First-principles data

When Na2Mg(SeO4)2·2H2O in P-1 (calculated at 300 K) is calculated with r2SCAN, the heat-capacity-weighted anharmonic linewidth (% of frequency) is 4.0.
We ran r2SCAN + spin-orbit coupling on Cu2 Te3 Ti1 in C2/m (remark: The undoped crystal's own electrons and holes change the coefficient by 10 μV/K or more up to 10²⁰ per cm³ at 300 K, up to 10²⁰ at 600 K and up to 10²⁰ at 900 K, and the second set's often at heavier doping and lower temperature too. Those values hang on the overlap, and on giving electrons and holes the same relaxation time. r2SCAN can close a real gap) and found that its intrinsic Seebeck coefficient along the direction of highest electrical conductivity at 600 K is 3 μV K⁻¹.